Simulation summary

Calculations on the (110) FePtCu surface (Imm2) (8.6 Å thick) with LDA (VWN) yield a density of states within about 0.2 eV of the Fermi level of 0.706 states/eV per atom, a spin polarisation near the Fermi level of -50.61 % and a largest spin moment on one atom of 2.967 μB.

With r²SCAN, we obtain for Cd substituting for In (site 2 of 3) in ScIn6AlN8 (C2/m) (1 in 12) (remark: doubtful) a net spin moment of the cell of 0.495 μB and a largest spin moment on one atom of 0.083 μB.

Calculations on a neutral In vacancy (site 5 of 5) in In12SnBi3 (P4/mmm) (32-atom cell) with GGA-PBEsol (remark: doubtful) yield a density of states within about 0.4 eV of the Fermi level of 0.445 states/eV per atom.

Calculations on the (001) Na4SnSe4 surface (P-421c) (3.6 Å thick) with HSE yield an ionization potential of 6.16 eV.

Calculations on the (001) Ni2Cu surface (C2/c) (6.1 Å thick) with GGA-PBEsol yield a net moment of 0.37 μB per atom.

With PET-MAD-S 1.6 (machine-learned potential), we obtain for YPtZnAl2 (I4mm) a shear modulus (Hill average) of 28.58 GPa, a Young's modulus (Hill average) of 78.04 GPa, an elastic constant C11 of 112.3 GPa, an elastic constant C12 of 80.55 GPa, an elastic constant C13 of 91.41 GPa and an elastic constant C33 of 126.0 GPa.

Calculations on a neutral B interstitial in CaCu2Ge (P63/mmc) (32-atom cell) with GGA-PBEsol yield a density of states within about 0.4 eV of the Fermi level of 0.362 states/eV per atom.

Calculations on a neutral Ag-site vacancy (site 4 of 4) in Ag4Al3 (R3m) (28-atom supercell, Al-rich conditions) with HSE (remark: doubtful: it includes the strain energy of another functional's geometry) yield a defect formation energy of 0.80 eV.

With HISS, we obtain for U2O2Te (I4/mmm) a net moment of 1.20 μB per atom.

Calculations on Hf2ZrS3Se3 (Cm) with HSE06+D3 yield a mean distance from Hf to its 6 nearest neighbours of 2.589 Å and a mean distance from Zr to its 6 nearest neighbours of 2.634 Å.

Calculations on CuMoO4 (Cmcm) with HSE yield a calculated gap between filled and empty levels of 3.504 eV and a largest spin moment on one atom of 0.786 μB.

Calculations on the (10-11) KSnF3 surface (R-3) (16.0 Å thick) with HSE yield an electron affinity of 1.05 eV.

With HSE, we obtain for the (10-10) BaSr2Ag6 surface (P6/mmm) (7.1 Å thick) (remark: doubtful: it includes the strain energy of another functional's geometry) a surface energy of 0.63 J/m².

With r²SCAN, we obtain for Br substituting for S in AgCu2TiS4 (I-42m) (1 in 16) a density of states within about 0.4 eV of the Fermi level of 0.605 states/eV per atom.

With LDA, we obtain for a neutral Te-on-Mo antisite in WMoS3Te (R3m) (54-atom simulation cell, with respect to the elemental phases) (remark: doubtful: it includes the strain energy of another functional's geometry) a defect formation energy of 5.04 eV.

With r²SCAN+D3(BJ), we obtain for Bi substituting for S in GeS2 (I-42d) (1 in 20) a substitution energy of 1.65 eV.

Calculations on orthorhombic CrB with GGA-PBEsol yield a density of states within about 0.2 eV of the Fermi level of 0.664 states/eV per atom and a mean Fermi velocity of 3.432 10⁵ m/s.

With rigid-ion Morse (force field), we obtain for the (100) TiSiO4 surface (P-421m) (10.9 Å thick) a surface energy of 1.56 J/m².

Calculations on Fe replacing vanadium (site 2 of 2) in V4AuC2S (P-6m2) (sublattice concentration 1/16) with GGA-PBEsol yield a substitution energy of 1.36 eV.

With EAM (force field), we obtain for the (110) Ni3Fe surface (P4/mmm) (3.5 Å thick) a surface energy of 1.88 J/m².

Calculations on the (101) surface of Ba3Ni2O6 (I4/mmm) (7.6 Å film) with BEEF-vdW yield a net moment of 0.35 μB per atom.

With GGA-PBEsol, we obtain for RbNa2As (Pmmn) a bulk modulus of 16 GPa.

Calculations on the (10-10) RhCo3Pt2 surface (P-3m1) (4.6 Å thick) with SOGGA yield a net moment of 1.27 μB per atom.

Calculations on Te substituting for Cu in infinite-layer SrCuO2 (P4/mmm) (1 in 8) with r²SCAN yield a substitution energy of 0.43 eV.